First-principles data

r2SCAN run on D022 VPt3 [I4/mmm], +1.5% uniaxial strain along [110], other dimensions held (remark: without LO-TO splitting) finished: highest phonon wavenumber at q = 0 (without LO–TO splitting) = 186 cm⁻¹
r2SCAN run on tetragonal Ge1 La4 O4 Pb3 [I4mm, #107] (remark: without LO-TO splitting) finished: highest phonon wavenumber at q = 0 (without LO–TO splitting) = 506 cm⁻¹
r2SCAN run on tetragonal Ag2 B1 C2 [I4/mmm, #139], on the lattice of Mg2BC2 (remark: without LO-TO splitting) finished: highest phonon wavenumber at q = 0 (without LO–TO splitting) = 1577 cm⁻¹
PET-OMAD-S (machine-learned potential) run on orthorhombic Be1 Cd2 S2 Se1 [Imm2, #44] (remark: without LO-TO splitting) finished: highest phonon wavenumber at q = 0 (without LO–TO splitting) = 502 cm⁻¹
HSE06+D3 run on rhombohedral As2 S1 Se2 [R-3m, #166] (remark: without LO-TO splitting) finished: highest phonon wavenumber at q = 0 (without LO–TO splitting) = 280 cm⁻¹
PBEsol run on ScMo5 [C2/m] (remark: without LO-TO splitting) finished: highest phonon wavenumber at q = 0 (without LO–TO splitting) = 294 cm⁻¹
PET-OMAD-S (machine-learned potential) run on orthorhombic C1 N1 Nb4 [Cmmm, #65], on the lattice of Hf4CN (remark: without LO-TO splitting) finished: highest phonon wavenumber at q = 0 (without LO–TO splitting) = 588 cm⁻¹
PBEsol run on orthorhombic Al1 Co3 W2 [Cmmm, #65], -3.6% biaxial strain in the (001) plane (remark: without LO-TO splitting) finished: highest phonon wavenumber at q = 0 (without LO–TO splitting) = 453 cm⁻¹
r2SCAN run on Ga5P2As2Sb [R3m], -0.5% biaxial strain in the (10-10) plane (remark: without LO-TO splitting) finished: highest phonon wavenumber at q = 0 (without LO–TO splitting) = 375 cm⁻¹
r2SCAN run on cubic ordered Mg0.25Zn0.75Te [P-43m, #215] (remark: without LO-TO splitting) finished: highest phonon wavenumber at q = 0 (without LO–TO splitting) = 267 cm⁻¹
PBEsol run on trigonal Bi2 Ni1 Pt1 [P-3m1, #164] (remark: without LO-TO splitting) finished: highest phonon wavenumber at q = 0 (without LO–TO splitting) = 212 cm⁻¹
CHGNet 0.3.0 (machine-learned potential) run on orthorhombic Al1 Co4 Ge1 In2 [Pmmm, #47], +3% biaxial strain in the (001) plane (remark: without LO-TO splitting) finished: highest phonon wavenumber at q = 0 (without LO–TO splitting) = 258 cm⁻¹
PBEsol run on InBAl2Sb4 [I-4] (remark: without LO-TO splitting) finished: highest phonon wavenumber at q = 0 (without LO–TO splitting) = 512 cm⁻¹
PBEsol run on NiAs-type MgSe [P63/mmc], +1.5% biaxial strain in the (0001) plane (remark: without LO-TO splitting) finished: highest phonon wavenumber at q = 0 (without LO–TO splitting) = 366 cm⁻¹
PBEsol run on rhombohedral B2 Lu1 O6 Sc1 [R-3, #148] (remark: without LO-TO splitting) finished: highest phonon wavenumber at q = 0 (without LO–TO splitting) = 1228 cm⁻¹
PBEsol run on cubic Co2 Mn1 Sn1 [Fm-3m, #225], +1.5% uniaxial strain along [110] (remark: without LO-TO splitting) finished: highest phonon wavenumber at q = 0 (without LO–TO splitting) = 253 cm⁻¹
PBEsol run on orthorhombic B4 Cr1 [Immm, #71], -0.8% biaxial strain in the (001) plane (remark: without LO-TO splitting) finished: highest phonon wavenumber at q = 0 (without LO–TO splitting) = 970 cm⁻¹
r2SCAN run on cubic Cu3 Zn1 [Fm-3m, #225] (remark: without LO-TO splitting) finished: highest phonon wavenumber at q = 0 (without LO–TO splitting) = 229 cm⁻¹
HSE06 run on trigonal Cd1 Mg1 S1 Te1 [P3m1, #156], +1% uniaxial strain along [0001] (remark: without LO-TO splitting) finished: highest phonon wavenumber at q = 0 (without LO–TO splitting) = 340 cm⁻¹
PBEsol run on orthorhombic Ca1 Se3 [Aea2, #41] (remark: without LO-TO splitting) finished: highest phonon wavenumber at q = 0 (without LO–TO splitting) = 255 cm⁻¹
r2SCAN run on Sn2SiGe5 [Cm], +2% biaxial strain in the (001) plane (remark: without LO-TO splitting) finished: highest phonon wavenumber at q = 0 (without LO–TO splitting) = 364 cm⁻¹
r2SCAN run on rhombohedral O6 Pb1 Sn2 Sr1 [R3, #146], -0.8% uniaxial strain along [0001] (remark: without LO-TO splitting) finished: highest phonon wavenumber at q = 0 (without LO–TO splitting) = 612 cm⁻¹
r2SCAN run on CoAu2AgIn [P3m1] (remark: without LO-TO splitting) finished: highest phonon wavenumber at q = 0 (without LO–TO splitting) = 197 cm⁻¹
Stillinger-Weber (force field) run on rhombohedral ordered Hg0.2Zn0.8Te [R3m, #160] (remark: without LO-TO splitting) finished: highest phonon wavenumber at q = 0 (without LO–TO splitting) = 275 cm⁻¹
PET-OMat-S (machine-learned potential) run on rhombohedral Hg5 S2 Se1 Te2 [R3m, #160] (remark: without LO-TO splitting) finished: highest phonon wavenumber at q = 0 (without LO–TO splitting) = 248 cm⁻¹
PBEsol run on monoclinic As2 Sb1 Zn1 [Cm, #8] (remark: without LO-TO splitting) finished: highest phonon wavenumber at q = 0 (without LO–TO splitting) = 209 cm⁻¹
PBEsol run on orthorhombic ordered Hf0.75Ti0.25Ir [Imm2, #44], -1.5% biaxial strain in the (100) plane (remark: without LO-TO splitting) finished: highest phonon wavenumber at q = 0 (without LO–TO splitting) = 236 cm⁻¹
PBEsol run on tetragonal Co1 Mn3 Ni4 [P4/mmm, #123], +1.6% uniaxial strain along [110] (remark: not the ground state; without LO-TO splitting) finished: highest phonon wavenumber at q = 0 (without LO–TO splitting) = 286 cm⁻¹
r2SCAN run on orthorhombic O3 Sc1 Y1 [Imma, #74] (remark: without LO-TO splitting) finished: highest phonon wavenumber at q = 0 (without LO–TO splitting) = 704 cm⁻¹
PBEsol run on hexagonal Ag1 Cu1 Nb1 [P63/mmc, #194] (remark: without LO-TO splitting) finished: highest phonon wavenumber at q = 0 (without LO–TO splitting) = 251 cm⁻¹
PBEsol run on tetragonal Ga2 In1 Zr1 [I-4m2, #119] (remark: without LO-TO splitting) finished: highest phonon wavenumber at q = 0 (without LO–TO splitting) = 222 cm⁻¹
r2SCAN run on rhombohedral Cd1 Se1 [R3m, #160] (remark: without LO-TO splitting) finished: highest phonon wavenumber at q = 0 (without LO–TO splitting) = 198 cm⁻¹